crystal & symmetry & system & theory & remark & result \\
\hline
alpha-SrSiO$_{3}$ & No. 15 & +1.2% uniaxial strain along [010] & r²SCAN & - & m$_{e}$* 0.47 mₑ \\
V4Mo3Ru2 & P-3m1 & - & PET-OMAD-S (machine-learned potential) & - & elastic modulus C$_{44}$ 116.0 GPa; Voigt-Reuss-Hill Poisson ratio ν$_{VRH}$ 0.313; polycrystalline longitudinal sound velocity 6.364 km s⁻¹; aggregate shear-wave velocity V$_{S}$ 3.319 km s⁻¹; Debye temperature from elastic constants 461.6 K \\
CClAs & No. 107 & at 1.5 GPa & PBEsol+D3(BJ) & - & directional harmonic mean hole mass ⟨1/m$_{h}$*⟩⁻¹ 0.854 mₑ; elastic modulus C$_{11}$ 13.30 GPa; elastic modulus C$_{12}$ 20.02 GPa; elastic modulus C$_{13}$ 6.68 GPa; elastic modulus C$_{33}$ 46.68 GPa \\
PtRu$_{3}$ & No. 44 & on the lattice of Ru3Ni & r2SCAN+rVV10 & - & N(E) within ~0.2 eV of E$_{F}$ 0.912 states/eV per atom; average Fermi velocity 4.491 10⁵ m/s \\
Nb4MoGe3 & I4/mcm & - & r²SCAN & - & elastic modulus C$_{33}$ 353.9 GPa; elastic modulus C$_{44}$ 88.70 GPa; Voigt-Reuss-Hill Poisson ratio ν$_{VRH}$ 0.275; polycrystalline longitudinal sound velocity 6.255 km s⁻¹; aggregate shear-wave velocity V$_{S}$ 3.485 km s⁻¹; Debye temperature from elastic constants 455.7 K \\
Zn$_{7}$S$_{5}$Se$_{2}$ & No. 12 & - & PBEsol & - & mass density 5.548 g cm⁻³; mean NN distance 2.465 Å; length of lattice vector a 15.72 Å; b 3.590 Å; unit cell dimension c 8.876 Å; cell angle beta (conventional cell) 112.0 degrees \\
Li2TiBr6 & P-31m & - & rev-vdW-DF2 & - & directional harmonic mean hole mass ⟨1/m$_{h}$*⟩⁻¹ 0.834 mₑ; polycrystalline shear modulus in the Voigt-Reuss-Hill approximation 9.87 GPa; E$_{Hill}$ 24.72 GPa; elastic modulus C$_{11}$ 43.89 GPa; elastic modulus C$_{12}$ 12.52 GPa \\
Ga3Al3P4N2 & P3m1 & -3.6% biaxial strain in the (11-20) plane & r²SCAN & - & E$_{strain}$ 33.83 meV atom⁻¹; average in-plane stress (tensile positive) -9.177 GPa \\
Sn$_{2}$La$_{2}$O$_{7}$ & No. 227 & +1.5% shear strain between [001] and [110] & PBEsol & - & E$_{strain}$ 0.843 meV atom⁻¹; shear stress τ 1.312 GPa \\
CdCoO2 & P4/mmm & - & LDA (VWN) & - & N(E) within ~0.2 eV of E$_{F}$ 1.198 states/eV per atom; average Fermi velocity 1.004 10⁵ m/s; spin polarization near the Fermi level -95.89 %; highest spin moment of any atom 2.575 μ_B \\
NbSc$_{2}$KO$_{6}$ & No. 146 & - & MS2 & doubtful: it includes the strain energy of another functional's geometry & E$_{form}$ -3.0 eV/atom \\
C2Cl4N3P & Cmcm & +1.5% biaxial strain in the (010) plane & r2SCAN+D4 & - & E$_{strain}$ 0.465 meV atom⁻¹; average in-plane stress (tensile positive) 0.228 GPa \\
CuGdMg$_{2}$ & No. 139 & on the lattice of Mg2GdAg & HSE06 & - & calculated energy band gap 0.0 eV \\
Mo$_{4}$Cr$_{7}$NbV$_{2}$Ta$_{2}$ & No. 121 & - & SevenNet-l3i5 (machine-learned potential) & - & wavenumber of the lowest-lying optical phonon at the Brillouin zone centre (negative if imaginary) 89.62 cm-1 \\
Be$_{7}$HgS$_{5}$Se$_{3}$ & No. 156 & - & vdW-DF2 & - & m$_{e}$* 0.81 mₑ \\
Cu$_{5}$AuAg$_{2}$ & No. 71 & - & MACE-MPA-0 (machine-learned potential) & - & E$_{form}$ 0.0 eV/atom \\